{"formula": "CdSiP2", "sg": "I-42d", "case": "interstitial P", "xc": "r2SCAN with HSE06 band edges", "number of singly occupied orbitals in the +2 charge state": 1, "number of singly occupied orbitals in the +1 charge state": 0.00, "number of singly occupied orbitals in the 0 charge state": 1, "number of singly occupied orbitals in the -1 charge state": 0.00}
{"formula": "montroydite (HgO)", "case": "(021) surface, terminated by O over 2 Hg, from the bulk band edges", "xc": "r2SCAN+rVV10", "VBM depth below vacuum [eV]": 6.17}
{"formula": "MgHf2Pt2", "sg": "P4/mbm", "case": "(100) surface, ending in half a plane of Mg over Pt", "xc": "r2SCAN", "mean in-plane tensile surface stress [N/m]": 0.7}
{"formula": "monoclinic HfO2", "sg": "P21/c", "case": "Al_{Hf}–Ta_{Hf} pair", "xc": "r2SCAN", "complex binding energy ((Al_{Hf}–Ta_{Hf})^• formed from Al_{Hf}^× + Ta_{Hf}^•, positive means attraction) [eV]": 0.20, "complex binding energy ((Al_{Hf}–Ta_{Hf})^× formed from Al_{Hf}′ + Ta_{Hf}^•, positive means attraction) [eV]": 0.40, "complex binding energy ((Al_{Hf}–Ta_{Hf})′ formed from Al_{Hf}′ + Ta_{Hf}^×, positive means attraction) [eV]": 0.14, "complex binding energy ((Al_{Hf}–Ta_{Hf})′′ formed from Al_{Hf}′ + Ta_{Hf}′, positive means attraction) [eV]": -0.07}
{"formula": "Cu2CdGeSeS3", "sg": "Cm", "case": "point defect Al_{Ge}", "xc": "HSE06", "(0/-1) level relative to the valence band maximum [eV]": 0.07, "(0/-1) level's depth below the conduction band minimum [eV]": 1.34}
{"formula": "Ba3SrIr2O9", "sg": "C2/c", "case": "point defect V_{Ir}^×, iridium chemical potential at its upper limit", "xc": "r2SCAN", "defect formation energy [eV]": 4.86}
{"formula": "Pa3Rh3Sb4", "sg": "I-43d", "case": "electron self-trapping", "xc": "r2SCAN", "remark": "no self-trapped carrier was found", "polaron stabilization energy [eV]": 0.00}
{"formula": "V0.25Cr0.75B", "sg": "Cmcm", "case": "randomly substituted solid solution", "xc": "r2SCAN", "ΔHf [eV atom⁻¹]": -0.54}
{"formula": "Hf3GeO8", "sg": "P-43m", "case": "(111) surface, ending in O over 3 O, from the bulk band edges", "xc": "HSE06", "VBM depth below vacuum [eV]": 8.07}
{"formula": "Ta2NiS5", "sg": "Cmcm", "case": "(010) surface, ending in 2 S over 2 S and S", "xc": "r2SCAN+rVV10", "Δz of surface S (positive away from the slab center) [Å]": 0.02}
{"formula": "ordered ZnSe0.75S0.25", "sg": "R3m", "case": "point defect S_{i}, at the allowed chemical potentials that minimize its formation energy", "xc": "r2SCAN with HSE06 band edges", "defect formation energy E^f for a mid-gap Fermi level [eV]": 2.12}
{"formula": "Sb2AsS2", "sg": "C2/m", "case": "neutral S vacancy, site 4i at 0.4 0 0.07, S-rich", "xc": "r2SCAN+rVV10", "defect formation energy [eV]": 1.55}